DFT results

At the r2SCAN level, monoclinic CuBi₂CrO₆ in C2/m, monoclinic shows a density of 8.584 g/cm3, an average nearest-neighbor distance of 1.989 angstrom, a lattice parameter along the a axis of 9.934 angstrom, a unit-cell parameter b of 5.307 angstrom, a cell parameter along the c axis of 5.198 angstrom and a lattice angle β of the conventional cell of 117.3 deg. According to r²SCAN+D3(BJ), trigonal ZrSSe in P3m1, trigonal has a density of 4.645 g/cm3, an average nearest-neighbor distance of 2.619 angstrom, a lattice parameter along the a axis of 3.727 angstrom, a cell parameter along the c axis of 18.03 angstrom and an average Zr-site bond length (6 nearest neighbors) of 2.626 angstrom. As measured, SiC (phase not stated) at ambient pressure has a density of 3180 kg/m³. At the r2SCAN level, monoclinic carborundum in Cm, monoclinic (3 GPa) shows a density of 3.209 g/cm3, an average nearest-neighbor distance of 1.741 angstrom and an average C-site bond length (4 nearest neighbors) of 1.760 angstrom. According to r2SCAN, tetragonal BaAg₃Ga in I4mm, tetragonal has a density of 7.310 g/cm3, an average nearest-neighbor distance of 2.794 angstrom, a lattice parameter along the a axis of 4.894 angstrom, a cell parameter along the c axis of 10.07 angstrom and an average Ba-site bond length (18 nearest neighbors) of 3.620 angstrom. According to HSE06, K2Ba2GaBO6 in Cm has a density of 4.261 g/cm3, an average nearest-neighbor distance of 1.910 angstrom, a lattice parameter along the a axis of 10.14 angstrom, a unit-cell parameter b of 6.141 angstrom, a cell parameter along the c axis of 6.843 angstrom and a lattice angle β of the conventional cell of 104.4 deg. At the r²SCAN+D3(BJ) level, monoclinic YFAt₂ in Cm, monoclinic shows a density of 7.355 g/cm3, an average nearest-neighbor distance of 2.830 angstrom and an average distance d_avg from Y to the 3 nearest atoms of 2.383 angstrom. At the r2SCAN level, tetragonal TiW₂Pt₂Al₃ in P4mm, tetragonal shows a density of 12.15 g/cm3, an average nearest-neighbor distance of 2.678 angstrom, a lattice parameter along the a axis of 3.246 angstrom, a cell parameter along the c axis of 11.50 angstrom and an average W-site bond length (14 nearest neighbors) of 2.871 angstrom. According to r2SCAN, CaCoPtO6 in P312 has a density of 5.982 g/cm3, an average nearest-neighbor distance of 1.912 angstrom, a lattice parameter along the a axis of 5.010 angstrom, a cell parameter along the c axis of 4.982 angstrom and an average Co-site bond length (6 nearest neighbors) of 1.843 angstrom. At the r²SCAN+D3(BJ) level, HfZrSn2S8 in C2/m shows a density of 4.601 g/cm3, an average nearest-neighbor distance of 2.545 angstrom, a lattice parameter along the a axis of 11.83 angstrom, a unit-cell parameter b of 7.289 angstrom, a cell parameter along the c axis of 8.606 angstrom and a lattice angle β of the conventional cell of 132.0 deg. According to r2SCAN, Zr3Ti3Ge2Sb in P-62m has a density of 6.662 g/cm3, an average nearest-neighbor distance of 2.749 angstrom, a lattice parameter along the a axis of 7.167 angstrom, a cell parameter along the c axis of 3.834 angstrom and an average Sb-site bond length (9 nearest neighbors) of 2.778 angstrom. According to r2SCAN, In3Ga3AlP7 in R3m has a density of 4.184 g/cm3, an average nearest-neighbor distance of 2.408 angstrom, a lattice parameter along the a axis of 3.993 angstrom, a cell parameter along the c axis of 68.76 angstrom and an average P-site bond length (4 nearest neighbors) of 2.450 angstrom. According to PBEsol, monoclinic AgTe₂ in C2/c, monoclinic has a density of 7.783 g/cm3, an average nearest-neighbor distance of 2.902 angstrom, a lattice parameter along the a axis of 7.204 angstrom, a unit-cell parameter b of 12.54 angstrom, a cell parameter along the c axis of 7.275 angstrom and a lattice angle β of the conventional cell of 109.4 deg.